First-principles data

Formula  System  Theory  Remark  Segregation energy from an interstitial site in bulk IrAl (negative if bound) (most stable site) [eV]
interstitial H at the Σ3 (111)[1-10] symmetric tilt grain boundary in CsCl-type IrAl  one solute atom per 0.62 nm²  RPBE  not checked against measurements  -1.42